DFT results

Task: estimate the DFT-HSE06 result for Ca2HFCl2 in P-4m2.
Answer: lowest zone-centre optic mode frequency (negative when imaginary) 137.6 1/cm

Task: estimate the GFN1-xTB (tight binding) result for In2Al2NAs3 in P-4m2.
Answer: lowest zone-centre optic mode frequency (negative when imaginary) -39.17 1/cm

Q: What does DFT-HSE06 give for In2B2P3As in P-4m2?
A: The lowest zone-centre optic mode frequency (negative when imaginary) is 36.64 1/cm.

Q: What does rigid-ion Morse (force field) give for alpha-PbO2-type germanium dioxide in Pbcn (under +1.8% shear between [001] and [010])?
A: The lowest zone-centre optic mode frequency (negative when imaginary) is 188.9 1/cm.

Task: estimate the HSEsol result for Ti4Ni4In2BiSb in I-4 ((001) plane strained biaxially by -1%).
Answer: lowest zone-centre optic mode frequency (negative when imaginary) 95.94 1/cm

Q: What does optPBE-vdW give for ordered Cd0.25Hg0.75Te in I-42m?
A: The lowest zone-centre optic mode frequency (negative when imaginary) is 12.77 1/cm.

Q: What does DFT (LDA) give for PtRu3 in Pm-3m?
A: The lowest zone-centre optic mode frequency (negative when imaginary) is 137.7 1/cm.

Task: estimate the DFT-r2SCAN result for MgGe2HgTe4 in P2/m.
Answer: lowest zone-centre optic mode frequency (negative when imaginary) 12.82 1/cm